Computed values

Calculations on the gas-phase ion-pair formation e⁻ + TaFCl3 → TaFCl2⁺ + Cl⁻ + e⁻ with ωB97M-V//ωB97X-D3(BJ) (remark: not checked against measurements) yield a thermodynamic energy threshold E_thr at 0 K of 8.48 eV.